Computed values

compound; symmetry; case; functional; remark; result
monoclinic VTiTe4; P2/m, #10; nanosheet, 1-layer slab; PBE+D3(BJ); -; cleavage energy 0.64 J/m²
trigonal Zn3Au4Cu5; P321, #150; -; PET-OMAD-S (machine-learned potential); -; "Hill shear modulus 31.27 GPa; Young's modulus E in the Hill approximation 87.72 GPa; highest Γ-point phonon frequency of the simulation cell 218.2 1/cm; formation energy referenced to the P-6m2 phases of Cu3Zn and Au3Zn -3.589 meV per atom; Poisson's ratio from the Hill-averaged bulk and shear moduli 0.403; longitudinal wave velocity of the polycrystalline aggregate 3.865 km s⁻¹"
rhombohedral ordered Sn0.25Ge0.375Si0.375; R3m, #160; -; DFT-LDA; -; D(E) averaged from about 0.4 eV below to about 0.4 eV above E_F 0.062 states/eV per atom
MgCu2; Fd-3m; neutral Cu-on-Mg antisite, 24-atom cell, Mg-rich; DFT (PBE); -; formation enthalpy 0.98 eV
BaMg2; -; (10-10) film, about 11 Å thick, with Cd for the outermost Mg; vdW-DF-C09; -; work function φ 1.38 eV
In4Ga2PNAs4; C222; -; DFT (PBE); -; enthalpy of formation -0.15 eV per atom
hexagonal PbCdCa; P-62m, #189; (10-10) surface plane, 13.3 Å thick film; DFT (PBE); doubtful: it includes the strain energy of another functional's geometry; surface energy σ 0.74 J/m²
hexagonal WVN2; P-6m2, #187; (11-20) surface plane, 7.1 Å thick film; DFT (PBE); -; calculated band-gap energy 0.00 eV
B2 RuHf; -; (110) surface plane, 6.8 Å thick film; DFT-LDA; -; D(E) averaged from about 0.2 eV below to about 0.2 eV above E_F 0.649 states/eV per atom
orthorhombic ordered W0.5Mo0.5HfSe4; Pmm2, #25; -; DFT-LDA; doubtful: it includes the strain energy of another functional's geometry; formation energy referenced to the Pmm2 phases of WMo3Se8 and WHf3Se8 49.51 meV per atom
rhombohedral BaTiO3; R3m; neutral Ba vacancy, 35-atom cell; AM05; -; "total spin magnetic moment of the cell 1.998 μ_B; largest local spin magnetic moment μ_spin 0.121 μ_B"
TaTiNb2C2; P3m1; W substituting for Ti (site 1 of 2), 16.7% W; DFT (PBE); -; D(E) averaged from about 0.4 eV below to about 0.4 eV above E_F 0.534 states/eV per atom